{"formula": "MnRh3Zn3", "sg": "R-3m, rhombohedral", "xc": "r2SCAN meta-GGA", "volume magnetization μ_0M [T]": 0.48, "Fermi-level spin polarization [%]": 35}
{"formula": "Co3Ga", "sg": "Fm-3m, cubic", "xc": "r2SCAN meta-GGA", "volume magnetization μ_0M [T]": 1.28, "Fermi-level spin polarization [%]": -61}
{"formula": "CoPt3", "sg": "Pmm2, orthorhombic", "xc": "r2SCAN meta-GGA", "volume magnetization μ_0M [T]": 0.64, "Fermi-level spin polarization [%]": -46, "measured": "CoPt3 (Pm-3m): saturation magnetisation = 0.377 T"}
{"formula": "La3Ni2Pt7", "sg": "R-3m, rhombohedral", "xc": "r2SCAN meta-GGA", "volume magnetization μ_0M [T]": 0.072, "Fermi-level spin polarization [%]": -8}
{"formula": "CaEuBr4", "sg": "P2/m, monoclinic", "xc": "r²SCAN+rVV10", "volume magnetization μ_0M [T]": 0.40}
{"formula": "V2FeRh3", "sg": "Cmmm, orthorhombic", "xc": "r2SCAN meta-GGA", "volume magnetization μ_0M [T]": 0.086, "Fermi-level spin polarization [%]": -38}
{"formula": "Ir2FeSi", "sg": "Cmcm, orthorhombic", "xc": "r2SCAN meta-GGA", "volume magnetization μ_0M [T]": 0.85, "Fermi-level spin polarization [%]": -26}
{"formula": "YIrSi", "sg": "P4/nmm, tetragonal", "xc": "r2SCAN meta-GGA", "volume magnetization μ_0M [T]": 0.045, "Fermi-level spin polarization [%]": 17}
{"formula": "TlAg2Np3S8", "sg": "R3m, rhombohedral", "xc": "r²SCAN+rVV10", "volume magnetization μ_0M [T]": 0.31, "Fermi-level spin polarization [%]": 38}
{"formula": "ScFe2CoC", "sg": "P4/mmm, tetragonal", "xc": "r2SCAN meta-GGA", "volume magnetization μ_0M [T]": 0.30, "Fermi-level spin polarization [%]": -41}
{"formula": "Ta3Fe8In", "sg": "P3m1, trigonal", "xc": "r2SCAN meta-GGA", "volume magnetization μ_0M [T]": 1.15, "Fermi-level spin polarization [%]": 2}
{"formula": "Eu4NiRe2O12", "sg": "R3m, rhombohedral", "xc": "r²SCAN+U", "volume magnetization μ_0M [T]": 1.48, "Fermi-level spin polarization [%]": 100}
{"formula": "Na2NiCl2F2", "sg": "C2/m, monoclinic", "xc": "r²SCAN+U", "volume magnetization μ_0M [T]": 0.20}
{"formula": "NiMn2Te6", "sg": "P-31m", "xc": "r²SCAN+rVV10", "volume magnetization μ_0M [T]": 0.34, "Fermi-level spin polarization [%]": 59}
{"formula": "YFe3Co2", "sg": "P6/mmm, hexagonal", "xc": "r2SCAN meta-GGA", "volume magnetization μ_0M [T]": 1.45, "Fermi-level spin polarization [%]": -54}
{"formula": "Cs2MnTaS4", "sg": "Fddd, orthorhombic", "xc": "r²SCAN+rVV10", "volume magnetization μ_0M [T]": 0.19}
{"formula": "LaZrIn2", "sg": "Pmmm, orthorhombic", "xc": "r2SCAN meta-GGA", "volume magnetization μ_0M [T]": 0.034, "Fermi-level spin polarization [%]": 9}
{"formula": "Sr8InGa2", "sg": "Imm2", "xc": "r2SCAN meta-GGA", "volume magnetization μ_0M [T]": 0.027, "Fermi-level spin polarization [%]": 96}
{"formula": "EuYCuSeS2", "sg": "Cmcm, orthorhombic", "xc": "r2SCAN meta-GGA", "volume magnetization μ_0M [T]": 0.60}
{"formula": "Na3NpF7", "sg": "Cm", "xc": "r²SCAN+U", "volume magnetization μ_0M [T]": 0.21}
{"formula": "PdP3O9", "sg": "Cc, monoclinic", "xc": "r2SCAN meta-GGA", "volume magnetization μ_0M [T]": 0.072}
{"formula": "VCo3Ni4", "sg": "I4/mmm", "xc": "r2SCAN meta-GGA", "volume magnetization μ_0M [T]": 0.88, "Fermi-level spin polarization [%]": -34}
{"formula": "Ag3MoBr2Cl6", "sg": "C2/m, monoclinic", "xc": "r²SCAN+U+rVV10", "volume magnetization μ_0M [T]": 0.042, "Fermi-level spin polarization [%]": 18}
{"formula": "CuAuO2", "sg": "C2/m", "xc": "r2SCAN meta-GGA", "volume magnetization μ_0M [T]": 0.070, "Fermi-level spin polarization [%]": 74}